Simulation summary

CuAl (C2/m, No. 12), Al randomly substituted for Cu, 12.0 per 100 lattice sites, or 24% of the Cu sites by PBEsol -> shortest Cu–Cu distance 2.47 Å, minimum Cu–Al nearest-neighbor distance 2.34 Å, shortest Al–Al distance 2.48 Å